Relaxed structures from a DFT study of the aqueous cleavage of the Ga-P bond of Ga(OH)2(H2O)-PH2 (a cluster model of GaP) by OH⁻; 6 further explicit waters, hydrolysis

They can include metastable forms and fragments. Learned potentials proposed many of the starting structures.

An intermediate (1 Ga, 19 H, 10 O and 1 P atoms, charge -1, singlet), relaxed in B3LYP-D4 in a continuum of water:
31
pbc="F F F"
O 1.171 1.376 -0.759
Ga -0.606 0.619 -0.468
O -2.438 -0.086 -0.433
O 1.314 0.248 2.849
P -1.502 2.296 -2.207
O 0.016 -1.027 -1.167
O 0.23 -2.311 2.587
O 3.034 -0.029 0.626
O 1.731 1.179 -3.371
O -2.277 -2.027 1.396
O 1.761 -2.503 0.233
O -0.655 1.243 1.325
H 1.331 0.334 -3.624
H -3.065 0.577 -0.11
H 0.575 0.662 2.322
H 2.033 0.16 2.183
H -0.757 3.436 -2.57
H -1.743 1.74 -3.479
H -1.501 0.999 1.727
H -0.656 -2.165 2.18
H 1.204 2.297 -0.461
H 2.726 -0.954 0.489
H 2.385 0.51 0.098
H -2.374 -1.289 0.721
H 1.535 1.261 -2.395
H -2.967 -1.859 2.055
H -2.761 2.878 -1.957
H 1.123 -1.983 -0.331
H 1.286 -2.562 1.093
H -0.742 -1.612 -1.31
H 0.589 -1.408 2.757
